Simulation summary

1. Rb2AgSbI6 (P-3): r²SCAN+rVV10 cell volume per atom 40.8 Å³/atom
2. Al2BeGeO6 (#31): r²SCAN cell volume per atom 8.6 Å³/atom
3. CoFe3LuY (#166): r²SCAN cell volume per atom 15.9 Å³/atom
4. Ba2F6FeI (#123): r²SCAN+U cell volume per atom 28.4 Å³/atom
5. CNSb2Ti6 (#225): GGA-PBE cell volume per atom 15.1 Å³/atom
6. F7FeRb2 (#139): r²SCAN+U cell volume per atom 16.1 Å³/atom
7. Co7Ni (#194): r²SCAN cell volume per atom 10.7 Å³/atom
8. Nd2SSi3Th2 (#123): r²SCAN+rVV10 cell volume per atom 26.6 Å³/atom
9. Cl3O3S2 (#2), no spin: r²SCAN+D4 cell volume per atom 21.9 Å³/atom
10. trivanadium heptaoxide (#1): r²SCAN+U cell volume per atom 11.6 Å³/atom
11. CsS3Ta (#186): r²SCAN cell volume per atom 28.8 Å³/atom
12. Bi2Ge2PoTe4 (#156): vdW-DF-cx cell volume per atom 30.7 Å³/atom